With rev-vdW-DF2, we obtain for SiH3CH3* on Si-terminated C54-TiSi2(111) precovered by F* at 15.4 nm⁻² (surface cell area 1.36 nm²) (remark: the surface itself rearranges; the layer rearranges into a lower form than its reference; the layer has a lower arrangement that the search missed; may include a further rebuilding of the surface) a length of the C–H bond in the adsorbed state of 1.10 Å, a length of the C–Si bond in the adsorbed state of 1.88 Å and a r_max(Si–H), adsorbate-internal bonds of 1.50 Å.